Computed values

compound & system & functional & remark & ¹⁷O quadrupolar coupling constant C_Q [MHz] & asymmetry parameter η of the electric field gradient tensor \\
\hline
a-InGaZnO4 obtained at a quenching rate of 270 K ps⁻¹ & O atom (bonded to 2 In and 1 Ga; 3.53 Å from the defect) at interstitial H (charge +1; as a hydroxyl; nearest metals Ga at 2.3 Å, In at 2.5 Å, Ga at 2.5 Å, Zn at 2.6 Å and Ga at 2.7 Å) & r2SCAN & such values missed their lab check; a learned potential made the glass & 5.68 & 0.41 \\